With DFT-r2SCAN, we obtain for Mn substituting for Ti in Ti2CrCo (Fm-3m) (1 in 16) (remark: doubtful) a DOS within ~0.4 eV of EF of 0.738 states/eV per atom, a spin polarization around the Fermi energy of -75.40 %, a total spin moment per cell of 3.653 μ_B and a largest atomic spin magnetic moment of 3.458 μ_B.
With N12, we obtain for a neutral S vacancy in La3Te2S (P-3m1) (24-atom cell) a DOS within ~0.4 eV of EF of 1.028 states/eV per atom.
With DFT-r2SCAN, we obtain for a neutral Zr antisite on the Ti site (ZrTi) (site 3 of 3) in Zr2Ti3NbN6 (Pm) (calculated in a cell of 24 atoms) a DOS within ~0.4 eV of EF of 0.375 states/eV per atom.
With HSEsol, we obtain for a neutral missing Se atom (VSe) (3-fold site) in Pd5Se8 (I-4m2) (calculated in a cell of 26 atoms) a DOS within ~0.4 eV of EF of 0.283 states/eV per atom.
Calculations on a neutral Y antisite on the Pt site (YPt) (4-fold site) in Y2FePt3Ge4 (P-4m2) (calculated in a cell of 30 atoms) with DFT-r2SCAN yield a DOS within ~0.4 eV of EF of 0.420 states/eV per atom, a spin polarization around the Fermi energy of -16.30 % and a largest atomic spin magnetic moment of 2.882 μ_B.
With DFT-HSE06, we obtain for a neutral missing Ti atom (VTi) in TiNi3Si4 (Pm) (calculated in a cell of 32 atoms) a DOS within ~0.4 eV of EF of 0.338 states/eV per atom.
With r2SCAN+SOC, we obtain for Hg substituting for Al (4-fold site) in Ba3Sr2Al5Sn (P-6m2) (1 in 20) a DOS within ~0.4 eV of EF of 0.400 states/eV per atom.
With DFT-HSE06, we obtain for substitutional Si on the C site (SiC) (next to 2 Ge and 2 Sn) in SnGe5C2 (Cm) (1 of 8 replaced) a DOS within ~0.4 eV of EF of 0.020 states/eV per atom.
Calculations on a neutral missing Pt atom (VPt) (site 1 of 4) in Sr3YPt8 (Cm) (calculated in a cell of 36 atoms) with DFT-PBEsol yield a DOS within ~0.4 eV of EF of 0.586 states/eV per atom.
With DFT-PBEsol, we obtain for FeRhCu2 (I-4m2) a DOS within ~0.4 eV of EF of 0.678 states/eV per atom, a spin polarization around the Fermi energy of -29.09 % and a largest atomic spin magnetic moment of 2.908 μ_B.
With MN12-SX, we obtain for MgTaRu2 (Fm-3m) a DOS within ~0.4 eV of EF of 0.528 states/eV per atom.
With DFT-PBEsol, we obtain for a neutral Pt-on-Si antisite (next to 2 Mo, 4 Pt and 2 Si) in MoPt2Si3 (Pmc21) (24-atom cell) a DOS within ~0.4 eV of EF of 0.366 states/eV per atom.
With DFT (LDA), we obtain for substitutional Ir on the Ta site (IrTa) in Ta2PdS6 (C2/m) (1 of 6 replaced) a DOS within ~0.4 eV of EF of 0.185 states/eV per atom.
Calculations on Sc4SeS2 (R-3m) with HSE12s yield a DOS within ~0.4 eV of EF of 0.476 states/eV per atom.
Calculations on a neutral missing Zr atom (VZr) in Y3Zr3TaN8 (R-3m) (calculated in a cell of 30 atoms) with DFT-PBEsol yield a DOS within ~0.4 eV of EF of 0.148 states/eV per atom.
With DFT-HSE06, we obtain for a neutral O interstitial in CaIrCoSi2 (I-4m2) (25-atom cell) a DOS within ~0.4 eV of EF of 0.250 states/eV per atom.
Calculations on a neutral missing Fe atom (VFe) in HfFe4Al (F-43m) (calculated in a cell of 24 atoms) with DFT-PBEsol yield a DOS within ~0.4 eV of EF of 0.906 states/eV per atom, a spin polarization around the Fermi energy of -4.51 %, a total spin moment per cell of 20.07 μ_B and a largest atomic spin magnetic moment of 1.600 μ_B.
Calculations on substitutional Ba on the Ca site (BaCa) (14-fold site) in Ca2PdAu3In2 (P3m1) (1 of 8 replaced) with DFT-HSE06 yield a DOS within ~0.4 eV of EF of 0.366 states/eV per atom.
With DFT-PBEsol, we obtain for a neutral missing Se atom (VSe) (next to 4 Mo) in Chevrel-phase NaMo6Se8 (calculated in a cell of 30 atoms) a DOS within ~0.4 eV of EF of 0.513 states/eV per atom.
With DFT-HSE06, we obtain for substitutional Sc on the Hf site (ScHf) (8-fold site) in Hf5Ir3 (P6_3/mcm) (1 of 20 replaced) a DOS within ~0.4 eV of EF of 0.683 states/eV per atom.
Calculations on substitutional O on the F site (OF) (2-fold site) in AgBF5 (P4/n) (with 10% oxygen) with r2SCAN-L yield a DOS within ~0.4 eV of EF of 0.269 states/eV per atom.
With HSEsol, we obtain for a neutral Pd antisite on the Cu site (PdCu) in Sr2PdCuAs2 (P-6m2) (calculated in a cell of 24 atoms) (remark: doubtful) a DOS within ~0.4 eV of EF of 0.303 states/eV per atom.
With DFT-PBEsol, we obtain for a neutral V vacancy in V2W (Fd-3m) (24-atom cell) a DOS within ~0.4 eV of EF of 0.852 states/eV per atom.
With GAM, we obtain for a neutral Sc antisite on the Ir site (ScIr) in ScTiIrCo (F-43m) (calculated in a cell of 32 atoms) a DOS within ~0.4 eV of EF of 0.713 states/eV per atom, a spin polarization around the Fermi energy of 23.23 %, a total spin moment per cell of 6.895 μ_B and a largest atomic spin magnetic moment of 1.291 μ_B.
With OFR2, we obtain for a neutral Si self-interstitial (Si_i) in CaPt4Si2 (P4_2/mnm) (calculated in a cell of 28 atoms) a DOS within ~0.4 eV of EF of 0.354 states/eV per atom.
Calculations on Zr2Fe3Si (P6_3/mmc) with DFT-r2SCAN yield a DOS within ~0.4 eV of EF of 0.466 states/eV per atom, a spin polarization around the Fermi energy of 4.09 % and a largest atomic spin magnetic moment of 2.234 μ_B.
With DFT (LDA), we obtain for ZrSnS3Te (P3m1) a DOS within ~0.4 eV of EF of 0.161 states/eV per atom.
Calculations on neutral interstitial N (N_i) in Ta3Ti2VC6 (P-1) (calculated in a cell of 24 atoms) with DFT-PBEsol yield a DOS within ~0.4 eV of EF of 0.337 states/eV per atom.
With DFT-r2SCAN, we obtain for substitutional Pd on the Cr site (PdCr) in A15 trichromium silicide (1 of 24 replaced) a DOS within ~0.4 eV of EF of 0.728 states/eV per atom.
With r2SCAN+rVV10, we obtain for a neutral S-on-Mo antisite (site 2 of 2) in VMo2NbS8 (Cm) (24-atom cell) a DOS within ~0.4 eV of EF of 0.394 states/eV per atom.
Calculations on substitutional Bi on the Sb site (BiSb) in BaLaSb (I4/mmm) (1 of 10 replaced) with DFT-PBEsol yield a DOS within ~0.4 eV of EF of 1.133 states/eV per atom.
Calculations on Si8Ge5Sn3 (P1) with DFT (LDA) yield a DOS within ~0.4 eV of EF of 0.101 states/eV per atom.